Calculated properties

1. low-cristobalite SiO₂(101) carrying 4.9 single (Q³) SiOH groups per 100 Å², reaction Ga-O-H* + SiH3(NiPr2) → Ga-O-SiH3* + HNiPr2 (next cycle's ligand exchange; following O-H* + GaMe3 → O-GaMe2* + CH4 and then O-GaMe2* + H2O → O-GaMe(OH)* + CH4 and then O-GaMe(OH)* + H2O → O-Ga(OH)2* + CH4; the grafted Ga is bonded to one O and one OH of the surface), slab area 1.63 nm² per cell: HSE06-D3(BJ)//r2SCAN+rVV10 (remark: r2SCAN+rVV10 missed its lab check on barriers; a barrierless path may exist; the reference surface relaxed to a lower form; the starting fragment isn't quite the equation's) activation barrier from an intermediate 0.82 eV, transition state energy ETS referenced to the non-interacting reactants -0.21 eV, backward activation energy from the adsorbed product complex 0.80 eV, overall barrier Eb (biggest climb from any state to a downstream state, up to and including desorption) 0.82 eV
2. hydrogen-terminated germanium (111) with one Ge-H bond per top-layer atom, etch step (*Ge)SiH3 + HF(g) → *GeH + SiH3F(g) (HF breaking the last Si-Ge back bond), supercell cross-section 1.25 nm²: rev-vdW-DF2//r2SCAN+rVV10 (remark: r2SCAN+rVV10 missed its lab check on barriers) energy barrier from the adsorbed reactants to the transition state 1.39 eV, transition state energy ETS referenced to the free reactants 1.22 eV, backward barrier from the surface-bound products 2.06 eV